{"compound": "rock-salt MgO", "system": "O-site P, charge -1, atom: Mg with 5 O at 1.98 to 2.19 Å and 1 P at 2.27 Å, 2.3 Å from the defect", "method": "r2SCAN", "ground-state Bader charge of Mg [e]": 1.64, "shift in the QTAIM atomic charge of Mg from its value in the defect-free crystal [e]": -0.03}